Computed values

- TaF5 precursor or gas species adsorbed on hydroxylated anatase TiO2(001), terminal OH site density 4.7/nm², 0.78 intact molecules per nm²: ωB97M-V//r²SCAN+rVV10 (remark: not checked against measurements; partly dissociated, with a bond stretched by over 18%; the real surface's reconstruction is left out; counts from the monomer, though the vapour can be largely dimers; a bond of the surface opens) Ead (negative values indicate attraction to the surface) -2.35 eV
- wurtzite AlN (space group P6_3mc), oxygen substituting for nitrogen, net charge +1 per defect, number density 1 x 10^20/cm^3, scattering by free charge carriers excluded: PBEsol (partly with r²SCAN force constants) + T-matrix and Boltzmann transport (remark: the same calculation in r2SCAN missed its lab check on dopants that give free carriers; the defect's scattering is probably a little low) κ_lat perpendicular to c at 300 K 280 W/mK, κL ∥ c at 300 K 254 W/mK
- Si0.5Ge0.5(100)-(2×1), initially with one Cl on each dimer atom, in which 4.9 Cl per nm² have been swapped for F, lateral cell area of 1.23 nm²: r²SCAN+rVV10 (remark: a rebuilt layer, which a real surface needn't reach; one random arrangement of the alloy; this method missed its lab check on level shifts) vacuum potential energy step change from the unmodified surface, relative to the deep-slab potential -0.13 eV
- Al (space group Fm-3m), compression ∥ [110], all other σij = 0: r2SCAN meta-GGA (remark: past the peak, where the crystal may have given way; past the first instability in r2SCAN) strain energy at 25.5% compressive strain 1227.0 meV atom⁻¹
- silicon nitride wet-etch step in which aqueous HF with HCl breaks the Si-N bond of the model cluster Si(NHSiH3)3-NH2, associative mechanism, 3 additional explicit waters, preformed etchant complex at 1 mol/L: ωB97M-V/C-PCM//B3LYP-D4 (remark: this method missed its lab check; in ωB97M-V/SMD it lies below a neighboring minimum, so is no barrier from that side) ΔG(separated reactants → TS2) at 25 °C (H transfer) -58.0 kJ mol⁻¹
- the reaction N2O* → N2* + O* on Co(0001): RPBE//rev-vdW-DF2 (remark: not checked against measurements) energy change of the surface reaction, each species adsorbed on its own -3.05 eV
- Mg and Si co-doped wurtzite AlN (8.33% and 8.33% of cation sites, respectively), (0001) film, biaxial strain ε = -2%, one quasi-random cation arrangement in an Al40Mg4Si4N48 cell: DFT-LDA (remark: not checked against measurements) longitudinal acoustic velocity along c (open circuit) 11.22 km s⁻¹
- F at the Σ13 symmetric tilt grain boundary of hcp Ru with boundary plane (31-40) and tilt axis [0001], preferred segregation site, areal solute density 1/0.83 nm⁻²: r2SCAN meta-GGA d_min(F-Ru) at the F solute 2.14 Å, Bader charge of the fluorine solute -0.70 e, Hirshfeld magnetic moment of the fluorine solute 0.00 Bohr magnetons, Voronoi atomic volume of segregated F 15.2 Å^3
- unsupported 4-cation-layer (011) slab cleaved from ferroelectric o-Hf0.5Zr0.5O2 (Pca21), c as the polar axis, Hf layers alternating with Zr layers, 37 Å² surface cell with 1 H⁺ bound to the negative side and 1 OH⁻ to the positive side: r²SCAN+rVV10 (remark: the same calculation in HSE06 missed its lab check; sensitive to the arrangement of H; the k-mesh can miss a band edge) bulk-referenced ionization potential of the positively polarized surface 7.28 eV, depth of the bulk valence band maximum below the vacuum level of the negative polar face 6.15 eV
- C (space group Fd-3m), sodium interstitial defect: HSE06 hybrid DFT (remark: the carriers may be the host's own; a lower state may be missing; the host's gap may be too narrow; this method missed its lab check) (0/+) defect level above the top of the valence band 3.90 eV, (0/+) defect level below the bottom of the conduction band 1.40 eV
- InGaZnO4 (space group P2/m), native oxygen interstitial, Ga and Zn ordered in rows, charge +1, spin 1/2, about Cs symmetry, nucleus: Ga with 5 O at 1.87 to 2.04 Å, 2.04 Å from the atom with the most spin: DD-PBE0 on HSE06 geometries (remark: the state is in doubt; the isotropic part lacks core polarization) gallium-69 contact hyperfine constant -12.1 MHz, Ga-69 dipolar hyperfine constant A_dip (A∥ = A_iso + 2A_dip) -0.23 MHz
- wurtzite GaN (space group P63mc), Be on Ga's site, net spin 1 μB at charge 0 and 0 μB at charge -1: DD-r²SCAN (remark: this level is far from its measurements; from an extrapolated curve; such barriers missed their lab check, and real ones can be far lower) Marcus electron-capture barrier, q = 0 0.72 eV, classical hole trapping barrier from configuration-coordinate potential energy curves, defect charge -1 before capture 0.04 eV, Marcus barrier for valence-band hole capture by the -1 charge state 0.04 eV
- wurtzite BeO (space group P63mc), interstitial As: r2SCAN meta-GGA (remark: this charge state isn't settled) nearest-neighbour As–O distance, charge state +5 1.80 Å, nearest-neighbour As–O distance, charge state +3 1.79 Å, nearest-neighbour As–O distance, charge state +1 1.83 Å, nearest-neighbour As–O distance, charge state 0 1.78 Å, nearest-neighbour As–O distance, charge state -1 1.84 Å
- monoclinic ZrO2 (P21/c) alloyed with Sn at 37.5% of the metal sites, stress-free, Zr20Sn12O64 SQS supercell, one configuration: r²SCAN+rVV10 (remark: not checked against measurements; the monoclinic phase is strongly distorted) shortest axis of the pseudocubic unit cell 5.047 Å, intermediate-length cell edge in the pseudocubic setting 5.151 Å, maximum pseudocubic lattice parameter 5.471 Å
- perovskite (SrTiO3)_8 containing 4 Sr-site La and 4 Ti-site Ga, single stress-free SQS, space group P1, pseudocubic axes a ≤ b ≤ c, single-domain response at 0 K and constant strain: DFT-LDA (remark: the same calculation in r2SCAN+rVV10 missed its lab check; the cell is polar, so this may be a frozen ferroelectric's response; omits the quantum motion that keeps real SrTiO3 non-polar) effective dielectric constant along the a axis over a ±1 MV/cm field range 51.5, a-axis polarisation induced by a field of 1 MV/cm in the less polarisable sense 4.43 μC/cm², stored energy density at 1 MV/cm along a (stiffer field polarity) 2.18 J/cm³, dielectric polarisation induced along a by a 1 MV cm⁻¹ field in the higher-permittivity sense 4.51 μC/cm², dielectric energy density under 1 MV/cm applied in the more polarizable sense along a 2.23 J/cm³
- reaction TiCl4* + H* → TiCl3* + HCl* on Al-terminated Al3Ti(110): harmonic transition-state theory on optB88-vdW//rev-vdW-DF2 (remark: the same calculation in rev-vdW-DF2 missed its lab check on barriers) base-10 logarithm of the per-site forward rate constant in s⁻¹ at 200 °C and unit coverages -6.4, base-10 logarithm of the per-site forward rate constant in s⁻¹ at 300 °C and unit coverages -2.8, base-10 logarithm of the per-site forward rate constant in s⁻¹ at 400 °C and unit coverages -0.3, log10 of the site-normalized backward rate constant in s⁻¹ at unit coverages, 300 °C 10.0
- LaF3 bulk phase (space group P-3c1), etch reaction LaF3(s) + H(Me2amd)(g) → LaF2(Me2amd)(g) + HF(g) (Me2amd = N,N'-dimethylacetamidinate): ωB97M-V//r²SCAN+rVV10 (remark: only r2SCAN+rVV10 has a lab check's verdict) net reaction energy per atom removed 5.08 eV
- S substituting for Al at the coincidence interface of Al-terminated θ-CuAl2(001) with TiN(001), 1 solute per 0.72 nm², 1:4 surface unit cell match, twist angle 0°, TiN strain 0.3% and 0.3%: r2SCAN meta-GGA (remark: this method missed its lab check; an idealized interface, with no sites tried inside the TiN) Δ(2γ_int) per solute atom in the Rice-Wang model, solute on the CuAl2 fracture surface (negative = embrittling) -1.65 eV, areal change in work of separation caused by the solute (negative if embrittling), solute on the CuAl2 fracture surface -0.37 J m⁻²
- atomic C adlayer on the Sc/Si-terminated ScSi(010) surface (c < a < b), simulation cell of 1.16 nm² in the surface plane: optB88-vdW//rev-vdW-DF2 (remark: not checked against measurements) E_form per adsorbate (mean, 0.9 nm⁻², reference states CH4(g), H2(g)) 2.20 eV
- zinc-blende InSb (space group F-43m), B on Sb's site, with the pure elements as reservoirs: r²SCAN+rVV10 with HSE06 band edges (remark: an unsure finite-size correction; not checked against measurements) ΔHf (EF = E_VBM + Eg/2) 2.97 eV, favored charge state for the Fermi level at the gap center -2 e
- bare (110) face of RuAl, surface Al atom (bonded to 6 Ru and 2 Al, and to Hf of the adsorbate; 0.3 Å below the adsorbate-free surface's top heavy atom) beside intact adsorbed HfCl4, coverage 1.00 × 10¹⁴ cm⁻²: r²SCAN+rVV10 (remark: at best metastable, as a reacted form is lower) length of the shortest aluminum–ruthenium bond 2.38 Å, longest Al-Ru bond distance 2.59 Å, bond distance R(Al–Al) 2.72 Å, length of the Al-Hf bond to the adsorbed species 2.57 Å
- H2O adsorbate on a bare β-Si3N4(10-10) slab, 0.76 intact molecules per nm²: RPA+rSE@PBEsol//r²SCAN+rVV10 (remark: not checked against measurements) Ead (negative values indicate attraction to the surface) -1.37 eV
- reaction cyclo[C(CH2CH3)(SiH)CHCHCHCH]* → cyclo[C(CH2CH3)(Si)CHCHCHCH]* + H* on Ni/Si-terminated NiSi(010) (axes b < a < c): optB88-vdW//rev-vdW-DF2 (remark: not checked against measurements) energy change of the surface reaction, each species adsorbed on its own 0.02 eV
- silicon (100)-(2×1) with a single hydrogen on each dimer atom, etch step (*Si)2(*SiH)SiH + H2O(g) + NH3(g) → (*Si)2(*SiH)Si(OH) + H2(g) + NH3(g) (H2O replacing H, with NH3 as the proton's relay), lateral cell area of 1.18 nm²: rev-vdW-DF2//r²SCAN+rVV10 (remark: r2SCAN+rVV10 missed its lab check on barriers; the saddle may be that of another motion) activation energy from the adsorbed state 0.64 eV, TS energy relative to separated reactants 0.02 eV, transition-state energy relative to the adsorbed products 0.95 eV, overall activation energy with desorption included, taken as the largest climb from any state to a later one 0.67 eV